Calculated properties

When an extra Mn atom in amorphous Si2N2O (Fermi level at mid-gap) is calculated with PBEsol on r2SCAN geometries (remark: not checked against measurements; a learned potential made the glass; no lower charge was tried; the guest binds to a flaw of the glass in some cells; this method may prefer other sites), the charge state with the lowest formation energy is 0.00 e.

When a Zn atom (bonded to 4 O; 3.19 Å from the defect) at interstitial H (charge -1; as H on metal; nearest metals Zn at 1.6 Å, Zn at 1.6 Å, Zn at 2.8 Å, Zn at 2.9 Å and Zn at 3.2 Å) in amorphous Ga-Zn-O with Ga:Zn = 1:5 is calculated with HSE06 on r2SCAN geometries (remark: such values missed their lab check; a learned potential made the glass; usually not the lowest form at this charge; includes a lasting rearrangement of the glass), the ⁶⁷Zn quadrupolar coupling constant C_Q is -15.4 MHz.

We ran r2SCAN+rVV10 on a top Sc atom (originally bonded to 5 O) carrying 1 Me2amd (the surface has 1 H on its O atoms; Me2amd = N,N'-dimethylacetamidinate) on bare bixbyite-type Sc2O3(111) (A = 1.67 nm² per surface cell) (remark: a state may be metastable) and found that its atoms-in-molecules (AIM) Bader charge of Sc is 2.10 e, its net Bader charge of all ligands is -0.74 e, its outward atomic displacement of Sc is 0.08 Å, its shortest bond length between the Sc atom and the surface is 2.03 Å and its number of surface atoms still bonded to the Sc atom is 5.

When CHCHCHCHCHC* → CHCCHCHCHC* + H* on Al/Ru-terminated RuAl(110) is calculated with rev-vdW-DF2, the carbon-hydrogen distance in the activated complex (bond being broken) is 1.36 Å, the magnitude of the imaginary vibrational wavenumber at the saddle point, slab kept rigid is 408 cm⁻¹, the net Bader charge on the adsorbate in the activated complex is -1.77 e and the ZPE difference between transition state and initial state is -0.14 eV.

When near-interface H interstitial in the o-HfO2(100)/a-Al2O3 stack (6.3 Å into the orthorhombic HfO2 from interface 2, bonded to 1 O at charge +1, bonded to 2 Hf at charge -1, Fermi level at the VBM of orthorhombic HfO2, against H2 molecules) is calculated with DFT-r2SCAN (remark: one site in one model; not checked against measurements), the formation energy (q = -1) is 4.43 eV.

We ran DFT-r2SCAN on an In atom (bonded to 5 O; 3.80 Å from the defect) at interstitial H (charge +1; as a hydroxyl; nearest metals In at 2.4 Å, In at 2.6 Å, Zn at 2.8 Å, In at 2.8 Å and In at 2.8 Å) in amorphous In-Zn-O with In:Zn = 5:1 (remark: such values missed their lab check, which had only other elements; a learned potential made the glass) and found that its ¹¹⁵In quadrupolar coupling constant C_Q is -195 MHz and its EFG asymmetry parameter η is 0.83.

We ran DD-r2SCAN on N_O in A-type lanthanum oxide (spin-polarized, total moment 0 μB at charge state +1 and 1 μB at charge state 0, not the lowest-energy structure but a metastable one at charge state +1) (remark: one charge is never the lowest (negative U); a lower electronic state was found; the host also self-traps holes; such values missed their lab check) and found that its vertical valence-band-to-defect transition energy, initial charge +1 is 5.92 eV.

When an In atom (bonded to 6 O; 3.91 Å from the defect) at an O vacancy (charge 0; the missing O was bonded to 3 In and 1 Ga; nearest metals In at 1.5 Å, In at 2.4 Å, Ga at 2.5 Å, In at 2.6 Å and In at 2.8 Å) in amorphous In-Ga-O with In:Ga = 3:1 is calculated with DFT-r2SCAN (remark: not checked against measurements; a learned potential made the glass; it may ionize in a larger cell; includes a lasting rearrangement of the glass; with the core hole its sign may differ), the initial-state indium 1s core-electron binding energy minus its mean value in the film without defects is 0.17 eV and the initial-state In 1s core-level binding energy shift relative to the same atom in the defect-free structure is 0.03 eV.

We ran r2SCAN+rVV10 on the reaction O-SiH2(NHtBu)* + MeOH → O-SiH2(OMe)* + tBuNH2 (co-reactant's ligand exchange; following O-H* + SiH2(NHtBu)2 → O-SiH2(NHtBu)* + tBuNH2; the grafted Si is bonded to one O of the surface) on α-cristobalite SiO2(101) with 4.9 single silanols per nm² (1.63 nm² cell) and found that its zero-point correction to the adsorption energy of the unreacted molecule is 0.07 eV and its ZPE contribution to ΔE_rxn (separated products relative to separated reactants) is 0.06 eV.

We ran r2SCAN+rVV10 on the reaction N-SiH(NMe2)2* + NH3 + NH3 → N-SiH(NH2)(NMe2)* + HNMe2 + NH3 (co-reactant's ligand exchange; following N-H* + SiH(NMe2)3 → N-SiH(NMe2)2* + HNMe2; the grafted Si is bonded to one NH of the surface) on (0001) face of β-Si3N4 bearing 6.0 NH2 and 6.0 NH per 100 Å² (lateral cell size 1.50 nm²) and found that its slab HOMO energy vs. vacuum after reaction (any gas-phase product removed) is -4.68 eV, its energy of the slab's lowest unoccupied state relative to the vacuum level after reaction and removal of any gas-phase product is -0.79 eV and its change in outward dipole moment per cell from the pre-reaction to the post-reaction surface (any gaseous product removed) is -0.24 e Å.

When a bilayer of GaSe-type GaInTe2 (Te-Ga-In-Te from the bottom) on GaSe-type GaInTe2 (Te-In-Ga-Te from the bottom) midway between AbbA BaaB and AbbA CbbC stacking (stacking notation starts at the bottom, capitals mark anions) is calculated with HSE06-D3(BJ) on r2SCAN+rVV10 geometries (remark: not checked against measurements; sensitive to the layer spacing, which this method didn't relax), the energy vs. the AbbA BaaB stacking is 27.59 meV per unit cell.

We ran PBEsol ΔSCF on HSE06 geometries on a Si atom (bonded to 1 F at 1.60 Å, 1 O at 1.65 Å, 1 Si at 2.32 Å and 1 Ge at 2.33 Å; bonded to the added F; 0.8 Å into the Si0.5Ge0.5 from the Si0.5Ge0.5/SiO2 interface at the channel's upper face) at a Si dangling bond (backed by one Ge, one O and one Si) with added F (charge 0; 0.2 Å into the Si0.5Ge0.5 from the Si0.5Ge0.5/SiO2 interface at the channel's upper face) in a stack of HfO2/SiO2 on Si0.5Ge0.5(001) strained to Si (remark: atoms' shifts narrowly missed their lab check; one small model of the interface; the alloy is an ordered stand-in; the frozen core made Si's shifts 12% too large in test molecules) and found that its Si 2p XPS peak shift towards higher binding energy from the mean peak position inside defect-free Si0.5Ge0.5 is 1.69 eV, its Si 2p binding energy shift due to initial-state effects, relative to the line averaged over the Si0.5Ge0.5 interior before the defect is introduced is 0.90 eV and its core-hole relaxation part of the Si 2p chemical shift with respect to the mean line inside the defect-free Si0.5Ge0.5 is 0.79 eV.

When the reaction IrCl* → Ir* + Cl* on Ir(111) precovered with 3.9 N per nm² (1.03 nm² cell) is calculated with harmonic transition-state theory on RPBE//rev-vdW-DF2, the log10 k_f(200 °C) in s⁻¹ is -4.8, the log10 k_f(300 °C) in s⁻¹ is -1.8, the log10 k_f(400 °C) in s⁻¹ is 0.4 and the log10 of the site-normalized backward rate constant in s⁻¹ at unit coverages, 300 °C is 9.8.

When an intermediate in the gas-phase ligand-exchange reaction WH(O)F3 + BH3 → WH2(O)F2 + BH2F (2S+1 = 1, both reactant-side and product-side bonds present) is calculated with ωB97X-V, the length of the W–F bond that is cleaved in the reaction is 2.23 Å, the W-F Mayer bond order (bond broken by the reaction) is 0.27, the length of the B–H bond that is cleaved in the reaction is 1.42 Å, the B-H Mayer bond order (bond broken by the reaction) is 0.41, the r(W–H) for the bond made in the reaction is 1.83 Å and the MBO(W–H) for the bond formed during the reaction is 0.54.

When SiCl2F2* → SiCl2F* + F* on Si-terminated HfSi(210) (b < c < a) is calculated with rev-vdW-DF2 (remark: this method missed its lab check; DFT didn't follow the whole path), the activation energy from the adsorbed reactant is 0.35 eV and the TS energy vs. gas-phase reactant is -0.20 eV.

We ran DD-PBE0 on HSE06 geometries on Co_Hf in ordered Hf0.5Zr0.5O2 (Pc) (polar o-phase, (001) planes stacked Hf/Zr/Hf/Zr, q = -2, spin state S = 3/2, local symmetry ~C1) and found that its combined contribution of all cobalt atoms to the net spin magnetisation is 2.75 electrons, its combined contribution of all hafnium atoms to the net spin magnetisation is 0.01 electrons, its combined contribution of all oxygen atoms to the net spin magnetisation is 0.23 electrons and its combined contribution of all zirconium atoms to the net spin magnetisation is 0.01 electrons.

We ran PBEsol on r2SCAN+rVV10 geometries on a free-standing (011) film of 8 cation layers cut from polar orthorhombic (Pca21) HfO2 (polar axis c, with 1 × (O added as a peroxide) on each face per 37 Å² cell) (remark: not checked against measurements; includes the effect of the field from its faces' net charge; the bare film is only metastable; it may have no barrier to the lower form; only metastable) and found that its chemisorption energy per O from O2 as a peroxo species on the bare film (negative when favoured) is -0.012 eV.

When an extra Ti atom in hydrogenated amorphous silicon carbonitride (SiCN:H) with 39% H (charge 0, mean over cells' lowest sites) is calculated with DFT-r2SCAN (remark: this method missed its lab check; the glass is a bond-switching model), the d_min(Ti–X), X = any neighbouring atom is 1.79 Å.

We ran DFT-HSE06 on Sr_Al in ordered In0.25Al0.75As (P-43m) (chemically ordered alloy) and found that its nearest-neighbor Sr-As distance (charge state 0) is 2.89 Å, its Sr off-site displacement, q = 0 is 0.48 Å, its nearest-neighbor Sr-As distance (charge state -1) is 2.86 Å and its Sr off-site displacement, q = -1 is 0.08 Å.

When a C atom (bonded to 3 H and N; one of 2 alike) of intact adsorbed SiMe3(NMe2) on clean Ta(110) surface (areal coverage of 0.81 per square nanometer) is calculated with r2SCAN on r2SCAN+rVV10 geometries, the Bader charge on C in the ground state is 0.23 e, the Bader charge on C in the core-hole state, including the charge of the hole is -0.83 e, the adsorbate's uptake of Bader electrons in response to core ionisation (overstates the charge transfer) is 0.41 and the range of initial-state C 1s core-level shifts among like atoms (max − min) is 0.08 eV.

When interstitial N at the C core of the Lomer edge dislocation in SiC (F-43m) (Burgers vector 1/2⟨110⟩, line along ⟨110⟩, glide plane (001), core structure: 5/7 ring, one defect per 12.3 Å of line) is calculated with DFT-r2SCAN (remark: the crystal between the cell's cores is strongly sheared), the nearest-neighbour distance of N in the bulk, charge state +1 is 1.32 Å, the Löwdin atomic charge on N in the bulk (q = +1) is -0.62 e and the local magnetic moment of N in the bulk host, charge state +1 (Hirshfeld partitioning) is 0.11 μB.

When gaseous SiCl3(iPr-amd) (name: trichloro(N,N'-diisopropylacetamidinato)silane) is calculated with G0W0@ωB97X-D3(BJ)//ωB97X-D3(BJ), the BE of occupied level 13 (levels counted from the highest, degeneracies grouped) is 14.0 eV, the BE of occupied level 14 (levels counted from the highest, degeneracies grouped) is 14.1 eV, the BE of occupied level 15 (levels counted from the highest, degeneracies grouped) is 14.5 eV, the BE of occupied level 16 (levels counted from the highest, degeneracies grouped) is 15.0 eV, the BE of occupied level 17 (levels counted from the highest, degeneracies grouped) is 15.5 eV and the BE of occupied level 18 (levels counted from the highest, degeneracies grouped) is 16.0 eV.

When the reaction AsH2C(CH3)3(g) + CH3* → AsHC(CH3)3* + CH4(g) (exchange with a surface group; the molecule's H atom bonds to the surface group's C atom, and the rest of the molecule stays on the surface) at a surface Al atom on otherwise unpassivated AlAs(110) surface (co-adsorbed H on an adjacent As, slab supercell with 1.36 nm² surface area per side) is calculated with transition-state theory on RPBE//r2SCAN+rVV10 (remark: not checked against measurements), the log k (base 10, s⁻¹) referenced to the adsorbed state, T = 400 °C is 4.4, the log k (base 10, s⁻¹) referenced to the adsorbed state, T = 550 °C is 5.9 and the log k (base 10, s⁻¹) referenced to the adsorbed state, T = 700 °C is 6.9.

When the Al-N pair (Al on Rh's site and interstitial N) in rhodium (Fm-3m) (supercell size: 108 sites) is calculated with RPBE on rescaled r2SCAN geometries (remark: not checked against measurements), the maximum binding energy among the configurations examined (attraction positive) is 0.121 eV.